First-principles data

[r2SCAN meta-GGA] amorphous indium gallium zinc oxide with an atomic ratio of In:Ga:Zn = 2:3:1, O atom (bonded to 2 In and 1 Ga at 1.81 to 2.14 Å), defect-free, melt-quenched sample 3 (remark: such values missed their lab check; a learned potential made the glass): ¹⁷O quadrupole coupling constant (C_Q) = 4.99 MHz, EFG asymmetry parameter η = 0.55
[HSE06 hybrid DFT] MgO, Li_Mg-Sc_Mg pair, charge +1, spin 1/2, about Cs symmetry, nucleus: O with 6 Mg at 2.08 to 2.13 Å, 2.94 Å from the atom with the most spin, mean of 2 alike (remark: HSE06, which gave the structure, may spread the hole too far): principal component of A(¹⁷O) with the smallest absolute value = 3.72 MHz, ¹⁷O principal hyperfine coupling constant (middle by magnitude) = 3.76 MHz, largest-magnitude principal value of the ¹⁷O hyperfine tensor = -11.9 MHz, A_iso^core(¹⁷O) = 4.21 MHz
[DFT-LDA] 8-formula-unit perovskite SrHfO3 cell containing 1 La and 1 Na in place of Sr atoms, minimum-energy configuration among those sampled, fully optimized, Pm symmetry, a ≤ b ≤ c in pseudocubic notation, monodomain, clamped-cell response at 0 K (remark: the same calculation in r2SCAN+rVV10 missed its lab check): lowest principal static k-value = 25.5, second-largest eigenvalue of the total (electronic + ionic) dielectric tensor = 27.8, largest principal static dielectric constant = 31.5
[optB86b-vdW on r2SCAN geometries] Os (P63/mmc), La migration by the vacancy mechanism, on Os's site, paired with a vacancy of Os (remark: the same calculation in r2SCAN missed its lab check on differences between solutes; may not be converged with the cell's size): activation energy of diffusion with equilibrium vacancies = 4.73 eV, diffusion activation energy at constant vacancy concentration = 1.42 eV
[RPBE] diffusion of Bi along the Σ11 (113)[1-10] symmetric tilt GB in fcc Ir (remark: the same calculation in r2SCAN missed its lab check): solute segregation energy from the preferred site in bulk iridium (negative for binding) = -1.00 eV
[TASK] vacant N site with H introduced at the defect near the boundary between Si3N4 and (001)-oriented Si, at a depth of 0.3 Å in amorphous Si3N4 from interface 1 (remark: one site in one model; the passivant doesn't stay bonded at the defect; the defect moves or rebonds away from this site; includes a wider rearrangement of the stack; its depth differs with its charge; the same calculation in HSE06 missed its lab check): defect level (+2/0) above EV of silicon = 0.48 eV
[r2SCAN+rVV10] (0001) surface of β-Si3N4 with 6.0 NH2 nm⁻² and 6.0 NH nm⁻², etch step (*N)2SiF2 + HF(g) + H2O(g) → (*N)SiF3 + *NH + H2O(g) (HF breaking the Si-N back bond, with H2O as the proton's relay; once the site has reacted with 1 HF; the site also has a dative bond to *NH2), surface unit cell of 1.50 nm²: bond length of the newly formed Si–F bond in the product state = 1.68 angstrom, bond length of the newly formed N–H bond in the product state = 1.01 angstrom
[DFT-LDA] 8-formula-unit perovskite SrTiO3 cell containing 2 Na in place of Sr and 1 vacant O site, most stable of the arrangements considered, mechanically free, symmetry Pm, pseudocubic a, b, c from shortest to longest (remark: the same calculation in PBEsol on the r2SCAN+rVV10 structure missed its lab check; its symmetry isn't settled): high-frequency dielectric constant along a = 6.16, electronic dielectric constant ε∞ along b = 6.07, high-frequency dielectric constant along c = 5.87